DFT results

Compound & Method & Remark & Result \\
\hline
the reaction Mo((CH3)3CN)2(N(CH3)2)2* + O* → Mo((CH3)3CN)2(CH3NCH2)(N(CH3)2)* + OH* on Mo(321) & harmonic transition-state theory on RPBE//rev-vdW-DF2 & only an estimate, as no saddle converged & base-10 logarithm of the per-site forward rate constant in s⁻¹ at 200 °C and unit coverages -2.7; base-10 logarithm of the per-site forward rate constant in s⁻¹ at 300 °C and unit coverages -0.1; base-10 logarithm of the per-site forward rate constant in s⁻¹ at 400 °C and unit coverages 1.7; log10 of the reverse reaction rate per site in s⁻¹ at unit coverages and 300 °C -3.3 \\
the reaction CHNH2* → CHNH* + H* on Ru(10-15) & harmonic transition-state theory on RPBE//rev-vdW-DF2 & - & log10(kf/s⁻¹) at 200 °C 4.0; log10(kf/s⁻¹) at 300 °C 5.6; log10(kf/s⁻¹) at 400 °C 6.7; log10 of the reverse reaction rate per site in s⁻¹ at unit coverages and 300 °C 0.6 \\